{"compound": "InGaZnO4 in the amorphous phase", "system": "O atom (neighbours Ga at 1.88 Å (which has 4 O), Zn at 2.09 Å (5 O), In at 2.21 Å (4 O), In at 2.36 Å (5 O); 3.15 Å from the defect) at an O vacancy (charge +1; the missing O was bonded to 2 In and 1 Zn; nearest metals In at 1.9 Å, In at 1.9 Å, Zn at 2.9 Å, Zn at 3.4 Å and Ga at 3.6 Å)", "method": "LAK on r²SCAN geometries", "remark": "a learned potential made the glass; this form is never the stable one in HSE06", "s-projected atomic spin population (PAW sphere) [electrons]": 0.009, "atomic p spin population (PAW sphere) [electrons]": 0.091}